Calculations on a Ge(P) center in indium phosphide (InP) (net spin 1 μB at charge 0 and 0 μB at charge -1) with DFT-r2SCAN (remark: such energies were too low in their lab check) yield a photon energy of vertical emission on electron capture at charge 0, if radiative of 0.78 eV and a Franck-Condon photoionization energy for hole release from charge 0 of 0.25 eV.
With DFT-HSE06, we obtain for a C(i) center in monoclinic zirconia (net spin 1 μB at charge +3 and 0 μB at charge +2, in a metastable form at charge +3) (remark: one charge is never the lowest (negative U); such energies were too low in their lab check) a photon energy of vertical emission on electron capture at charge +3, if radiative of 2.73 eV.
Calculations on the P(Ge)–V(Si) pair in zinc blende Si0.5Ge0.5 [F-43m, #216] (an ordered alloy, net spin 0 μB at charge +1 and 1 μB at charge 0) with DD-r2SCAN (remark: such values missed their lab check) yield a photon energy of vertical emission on electron capture at charge +1, if radiative of 0.93 eV and a Franck-Condon photoionization energy for hole release from charge +1 of 0.17 eV.
Calculations on Fe on Al's site in rhombohedral LaAlO3 [R-3c] (net spin 3 μB at charge +2 and 2 μB at charge +1) with DD-r2SCAN (remark: the spin is unsure; a lower electronic state was found; such values missed their lab check) yield a photon energy of vertical emission on electron capture at charge +2, if radiative of 4.19 eV, a vertical photoionization energy for electron emission from charge state +1 of 5.69 eV, a photon energy of vertical emission on hole capture at charge +1, if radiative of 0.56 eV and a Franck-Condon photoionization energy for hole release from charge +2 of 2.05 eV.
Calculations on interstitial Ru in 4H-SiC [P63mc] (net spin 0 μB at charge 0 and 1 μB at charge -1) with DD-r2SCAN (remark: one charge is never the lowest (negative U); such values missed their lab check) yield a photon energy of vertical emission on electron capture at charge 0, if radiative of 0.43 eV, a vertical photoionization energy for electron emission from charge state -1 of 1.78 eV, a photon energy of vertical emission on hole capture at charge -1, if radiative of 1.72 eV and a Franck-Condon photoionization energy for hole release from charge 0 of 3.07 eV.
Calculations on the Zn(Si)–Si(i) pair in silicon (Si) (net spin 0 μB at charge +2 and 1 μB at charge +1) with DD-r2SCAN (remark: it has rearranged away from the named sites; such values missed their lab check) yield a photon energy of vertical emission on electron capture at charge +2, if radiative of 0.88 eV, a vertical photoionization energy for electron emission from charge state +1 of 0.90 eV, a photon energy of vertical emission on hole capture at charge +1, if radiative of 0.24 eV and a Franck-Condon photoionization energy for hole release from charge +2 of 0.27 eV.
With HISS, we obtain for a Te(O) center in alpha-alumina (net spin 1 μB at charge +3 and 0 μB at charge +2, in a metastable form at charge +2) (remark: one charge is never the lowest (negative U); such values missed their lab check) a photon energy of vertical emission on electron capture at charge +3, if radiative of 3.58 eV, a vertical photoionization energy for electron emission from charge state +2 of 6.90 eV, a photon energy of vertical emission on hole capture at charge +2, if radiative of 2.54 eV and a Franck-Condon photoionization energy for hole release from charge +3 of 5.86 eV.
With DFT-HSE06, we obtain for interstitial O in HfZrO4 [Pc] (net spin 1 μB at charge -1 and 0 μB at charge -2) (remark: one charge is never the lowest (negative U); the host also self-traps holes; such energies were too low in their lab check) a photon energy of vertical emission on hole capture at charge -2, if radiative of 0.29 eV and a Franck-Condon photoionization energy for hole release from charge -1 of 3.60 eV.
With DFT-r2SCAN, we obtain for the Mg(C)–V(C) pair in carbon (C) [Fd-3m, #227] (net spin 0 μB at charge 0 and 1 μB at charge -1, in a metastable form at charge -1) (remark: may be a broken-symmetry spin state; such energies were too low in their lab check) a photon energy of vertical emission on electron capture at charge 0, if radiative of 2.40 eV, a vertical photoionization energy for electron emission from charge state -1 of 2.60 eV, a photon energy of vertical emission on hole capture at charge -1, if radiative of 1.76 eV and a Franck-Condon photoionization energy for hole release from charge 0 of 1.96 eV.
With HISS, we obtain for Al on Si's site next to interstitial H in alpha-quartz SiO2 [P3221] (net spin 1 μB at charge +1 and 0 μB at charge 0) (remark: such values missed their lab check) a photon energy of vertical emission on electron capture at charge +1, if radiative of 6.53 eV and a Franck-Condon photoionization energy for hole release from charge +1 of 2.44 eV.
With DFT-HSE06, we obtain for the P(Ge)–V(Ge) pair in germanium (Ge) (net spin 1 μB at charge -2 and 0 μB at charge -3) (remark: less sure for a partly filled level; such energies were too low in their lab check) a photon energy of vertical emission on electron capture at charge -2, if radiative of 0.14 eV, a vertical photoionization energy for electron emission from charge state -3 of 0.25 eV, a photon energy of vertical emission on hole capture at charge -3, if radiative of 0.54 eV and a Franck-Condon photoionization energy for hole release from charge -2 of 0.65 eV.
Calculations on a vacancy of Zn in zinc-blende ZnS [F-43m] (net spin 1 μB at charge +1 and 0 μB at charge 0) with HISS (remark: such values missed their lab check) yield a photon energy of vertical emission on electron capture at charge +1, if radiative of 2.89 eV and a Franck-Condon photoionization energy for hole release from charge +1 of 1.03 eV.
Calculations on a C(O) center in A-type lanthanum oxide (net spin 0 μB at charge +4 and 1 μB at charge +3, in a metastable form at charge +3) with DFT-r2SCAN (remark: it has rearranged away from the named sites; one charge is never the lowest (negative U); such energies were too low in their lab check) yield a photon energy of vertical emission on electron capture at charge +4, if radiative of 0.43 eV and a vertical photoionization energy for electron emission from charge state +3 of 2.95 eV.
Calculations on a N(O) center in cuprite cuprous oxide (net spin 2 μB at charge +1 and 1 μB at charge 0) with HISS (remark: such values missed their lab check) yield a photon energy of vertical emission on electron capture at charge +1, if radiative of 2.68 eV and a Franck-Condon photoionization energy for hole release from charge +1 of 0.18 eV.
Calculations on the C(O)–Si(Hf) pair in monoclinic hafnium oxide (on the O site with 3 Hf neighbours at a mean 2.08 Å, net spin 1 μB at charge +3 and 0 μB at charge +2) with DFT-HSE06 (remark: it has rearranged away from the named sites; such energies were too low in their lab check) yield a photon energy of vertical emission on electron capture at charge +3, if radiative of 1.67 eV and a vertical photoionization energy for electron emission from charge state +2 of 4.52 eV.
With DFT-r2SCAN, we obtain for Ge on Zn's site in ZnTe [F-43m] (net spin 0 μB at charge +2 and 1 μB at charge +1) (remark: such energies were too low in their lab check) a photon energy of vertical emission on electron capture at charge +2, if radiative of 1.30 eV and a Franck-Condon photoionization energy for hole release from charge +2 of 0.50 eV.